At the r2SCAN meta-GGA level, DyCo2Ge2(001) [I4/mmm, #139] shows a work function of 2.90 eV. According to r2SCAN meta-GGA, the (110) surface of Sc6In2O [Fm-3m] has a work function of 3.43 eV. According to r2SCAN meta-GGA, the (01-15) surface of Li2CuGe2 [R-3m] has a work function of 3.76 eV. At the r2SCAN meta-GGA level, a (101) slab of Ti$_4$ScN$_5$ [No. 12] shows a work function of 2.58 eV. According to r2SCAN+rVV10, a (111) slab of MoCu$_2$Br$_6$ [No. 12] has a work function of 5.91 eV. At the r2SCAN meta-GGA level, the (010) surface of Pd3B [Pnma] shows a work function of 4.30 eV. At the r2SCAN meta-GGA level, a (10$\bar{1}$0) slab of Ti$_2$HfN [No. 194] shows a work function of 3.88 eV. At the r2SCAN meta-GGA level, the (011) surface of NiIr2 [Immm] (no spin) shows a work function of 5.02 eV. According to r2SCAN meta-GGA, a (110) slab of Sn$_3$CuCa [No. 107] has a work function of 3.82 eV. According to r2SCAN meta-GGA, a (211) slab of ZnIrTi$_6$ [No. 200] has a work function of 3.61 eV. According to r2SCAN meta-GGA, a (110) slab of Sc$_5$Se$_2$ [No. 15] has a work function of 2.79 eV. According to r2SCAN meta-GGA, the (20-1) surface of V5Te8 [C2/m] has a work function of 4.52 eV. At the r2SCAN+rVV10 level, a (12$\bar{3}$0) slab of Mo$_3$KTe$_3$ [No. 176] shows a work function of 3.67 eV. At the r2SCAN meta-GGA level, a (130) slab of Nb$_3$GeC [No. 63] shows a work function of 4.27 eV. According to r2SCAN meta-GGA, the (101) surface of L10 CuAu [P4/mmm] has a work function of 4.97 eV. According to r2SCAN meta-GGA, the (51-1) surface of Pd8AgAu2 [C2/m] has a work function of 5.19 eV. According to r2SCAN meta-GGA, a (101) slab of Al$_4$Mo$_2$Zr [No. 139] has a work function of 4.57 eV. At the r2SCAN meta-GGA level, a (151) slab of Sn$_4$In$_2$NiLu$_2$ [No. 65] (spin polarisation off) shows a work function of 4.00 eV. At the r2SCAN meta-GGA level, a (013) slab of Fe$_4$Tc [No. 69] shows a work function of 4.07 eV. According to r2SCAN+rVV10, a (001) slab of SnLiTe$_2$ [No. 15] has a work function of 4.92 eV. According to r2SCAN meta-GGA, a (0001) slab of AlFe$_6$Ge [No. 166] has a work function of 4.53 eV. According to r2SCAN meta-GGA, a (103) slab of Pd$_5$BaSi$_2$ [No. 71] has a work function of 3.72 eV. According to r2SCAN meta-GGA, a (001) slab of Sc$_4$AsS$_2$ [No. 63] has a work function of 3.37 eV. At the r2SCAN meta-GGA level, a (021) slab of Hf$_3$MgN$_4$ [No. 65] shows a work function of 1.93 eV. At the r2SCAN meta-GGA level, a (20$\bar{2}$1) slab of Ga$_2$Pd$_3$Y [No. 191] shows a work function of 4.14 eV. According to r2SCAN meta-GGA, a (0001) slab of Hg$_3$Ho [No. 194] has a work function of 3.90 eV. According to r2SCAN meta-GGA, the (110) surface of Mn3FeAl4 [P4/mmm] has a work function of 4.52 eV. At the r2SCAN meta-GGA level, a (201) slab of ReTi$_2$B$_2$ [No. 127] shows a work function of 4.51 eV. According to r2SCAN meta-GGA, the (0001) surface of Co2Al2Si [P-3m1] (no spin) has a work function of 4.42 eV. At the r2SCAN meta-GGA level, a (10$\bar{3}$) slab of BiBa$_6$P$_3$ [No. 11] shows a work function of 2.02 eV. According to r2SCAN+rVV10, a (101) slab of InZr [No. 123] has a work function of 4.23 eV. At the r2SCAN+rVV10 level, a (11$\bar{2}$0) slab of CuZr$_5$Sb$_3$ [No. 193] shows a work function of 4.09 eV.